We ran PBEsol on a (10-10) film of BN (about 9 Å thick, with Al for the outermost B) and found that its workfunction is 3.89 eV.
When a (010)-oriented surface of BiSeCl (bismuth selenide chloride) (Pnma) (film 6.2 angstroms in thickness) is calculated with PBE, the average distance from each atom to its closest neighbor is 2.670 Å, the slab thickness between the outermost nuclei is 4.139 Å and the separation of the closest pair of atoms is 2.564 Å.